formula & space group & system & theory & result \\
\hline
intermetallic RhZnSn & F-43m & - & r2SCAN & a 6.075 Å \\
intermetallic Fe4PtPd & P2/m & - & PBEsol & a 3.695 Å; b 3.699 Å; c-axis lattice parameter 5.884 Å; calculated density 11.41 g/cm^3; mean nearest-neighbour distance 2.585 Å; average bond length from Pd to its 12 closest atoms 2.638 Å \\
sodium rhodium selenide (NaRhSe2) & R-3m & Co_Rh center, 1 in every 7 substituted & r2SCAN & a 3.756 Å; c-axis lattice parameter 19.71 Å; mean distance between the dopant and its 6 nearest neighbours 2.439 Å; change in average atomic volume -1.062 % \\
W5S7Se3 & - & N_S center (site 3 of 7) in a sheet, 1 in every 14 substituted & PBEsol & a 3.179 Å; b 27.42 Å; vertical distance between the top and bottom atoms 3.638 Å; mean distance between the dopant and its 3 nearest neighbours 1.988 Å; per-atom area change ΔA/A0 -0.515 % \\
wolframite-type InVO4 & P2/c & Rh substituting for In, 1 in 4 & r2SCAN & a 4.661 Å; b 5.599 Å; c-axis lattice parameter 4.941 Å; mean distance between the dopant and its 6 nearest neighbours 2.042 Å; change in average atomic volume -2.580 % \\
LaYNiCu & F-43m & - & r2SCAN & a 7.015 Å; calculated density 6.736 g/cm^3; mean nearest-neighbour distance 3.038 Å; shortest interatomic distance 3.038 Å \\
L12 Cu3Au & Pm-3m & Y_Au center, 1 in every 8 substituted & r2SCAN & a 3.765 Å; mean distance between the dopant and its 12 nearest neighbours 2.733 Å; change in average atomic volume 2.283 % \\
NaGeP & R3m & - & r2SCAN & a 3.637 Å; c-axis lattice parameter 17.01 Å \\
Ga3AlN2P2 & Amm2 & Ge substituting for Ga (site 1 of 2), 1 in 18 & r2SCAN & a 3.506 Å; b 7.081 Å; c-axis lattice parameter 9.857 Å; mean distance between the dopant and its 4 nearest neighbours 2.123 Å; change in average atomic volume 0.087 % \\
intermetallic VRuGa & I4mm & - & r2SCAN & a 3.015 Å; c-axis lattice parameter 8.917 Å; calculated density 9.088 g/cm^3; mean nearest-neighbour distance 2.558 Å; shortest interatomic distance 2.521 Å \\
AlIn6P5Sb2 & P1 & Ge_Sb center (site 1 of 2), 1 in every 4 substituted & r2SCAN & a 4.147 Å; b 7.347 Å; c-axis lattice parameter 12.90 Å; mean distance between the dopant and its 4 nearest neighbours 2.621 Å; change in average atomic volume -1.596 % \\
intermetallic NiAu4Cu2 & I4/mmm & Cd_Au center, 25% Cd-doped & r2SCAN & a 5.841 Å; c-axis lattice parameter 6.587 Å; mean distance between the dopant and its 10 nearest neighbours 2.760 Å; change in average atomic volume 1.718 % \\
intermetallic Rh5NiIn6 & P2/m & - & r2SCAN & a 4.593 Å; b 6.203 Å; c-axis lattice parameter 7.064 Å; calculated density 10.73 g/cm^3; mean nearest-neighbour distance 2.755 Å; conventional unit-cell parameter β 103.8 ° \\
Sc4Sb2AsTe & P2/m & Ga_Sc center (next to 2 As, 3 Sb and 1 Te), 1 in every 16 substituted & r2SCAN & a 7.095 Å; b 4.096 Å; c-axis lattice parameter 7.100 Å; mean distance between the dopant and its 6 nearest neighbours 2.926 Å; change in average atomic volume 0.900 % \\
barium scandium telluride (BaScTe3) & C2/m & - & PBEsol & a 14.53 Å; b 6.002 Å; c-axis lattice parameter 8.379 Å; calculated density 5.335 g/cm^3; mean nearest-neighbour distance 2.910 Å; conventional unit-cell parameter β 105.7 ° \\
intermetallic Nb2WCo8Al & R3m & Mo_W center, 1 in every 4 substituted & PBEsol & a 4.652 Å; c-axis lattice parameter 22.81 Å; mean distance between the dopant and its 16 nearest neighbours 2.756 Å; change in average atomic volume 0.005 % \\